Computed values

amorphous InGaZnO4 (cooled at 3 K/ps), 11 O atoms (those within 4 Å of the defect) at an O vacancy (charge 0; the missing O was bonded to 2 Ga and 2 Zn; nearest metals Ga at 1.5 Å, Zn at 1.8 Å, Zn at 1.9 Å, Ga at 2.4 Å and Zn at 3.5 Å) by r²SCAN (remark: not checked against measurements; a learned potential made the glass) -> initial-state contribution to the mean oxygen 1s binding-energy shift from the same atoms in the absence of the defect -0.01 eV